First-principles data

TASK run on Li2SnSe3 [Cmc21] finished: calculated excess of the least direct gap over the band gap in TASK = 0.00 eV
TASK run on GaGeTe [R-3m] finished: calculated excess of the least direct gap over the band gap in TASK = 0.00 eV
TASK run on B3 beryllium sulfide finished: calculated excess of the least direct gap over the band gap in TASK = 2.70 eV
TASK run on fergusonite LuNbO4 [C2/c] finished: calculated excess of the least direct gap over the band gap in TASK = 0.12 eV
TASK run on Ho3GaS6 [Cmc21] (remark: 4f levels left out) finished: calculated excess of the least direct gap over the band gap in TASK = 0.05 eV
TASK run on ZrGe2O6 [P42/mnm] finished: calculated excess of the least direct gap over the band gap in TASK = 0.00 eV
TASK run on wurtzite magnesium telluride finished: calculated excess of the least direct gap over the band gap in TASK = 0.01 eV
TASK run on Sr3GeN3 [R-3] finished: calculated excess of the least direct gap over the band gap in TASK = 0.46 eV
TASK run on MgZnGe2As4 [I-4] finished: calculated excess of the least direct gap over the band gap in TASK = 0.00 eV
TASK run on AgAlSnSe4 [I-4] finished: calculated excess of the least direct gap over the band gap in TASK = 0.00 eV
TASK run on CaHgO2 [R-3m] finished: calculated excess of the least direct gap over the band gap in TASK = 0.72 eV
TASK run on Cu2SiSe3 [Cc] finished: calculated excess of the least direct gap over the band gap in TASK = 0.00 eV
TASK run on cesium magnesium iodide [P63/mmc] finished: calculated excess of the least direct gap over the band gap in TASK = 0.10 eV
TASK run on MgCdZn2S4 [I-42m] finished: calculated excess of the least direct gap over the band gap in TASK = 0.00 eV
TASK run on copper thiophosphate [Pmn21] finished: calculated excess of the least direct gap over the band gap in TASK = 0.15 eV
TASK run on MgCdSn2As4 [I-4] finished: calculated excess of the least direct gap over the band gap in TASK = 0.00 eV
TASK run on pyrochlore calcium pyroniobate finished: calculated excess of the least direct gap over the band gap in TASK = 0.00 eV
TASK run on SrMg2Ga2N4 [P4/m] finished: calculated excess of the least direct gap over the band gap in TASK = 0.00 eV
TASK run on Mg3Hg2Se5 [I-4m2] finished: calculated excess of the least direct gap over the band gap in TASK = 0.00 eV
TASK run on Zn2SnSiP4 [I-4] finished: calculated excess of the least direct gap over the band gap in TASK = 0.53 eV
TASK run on In3PTe3 [Cc] finished: calculated excess of the least direct gap over the band gap in TASK = 0.00 eV
TASK run on KCdAs [P4/nmm] finished: calculated excess of the least direct gap over the band gap in TASK = 0.02 eV
TASK run on orthorhombic perovskite calcium zirconium sulfide finished: calculated excess of the least direct gap over the band gap in TASK = 0.00 eV
TASK run on SnV4O12 [P-1] finished: calculated excess of the least direct gap over the band gap in TASK = 0.01 eV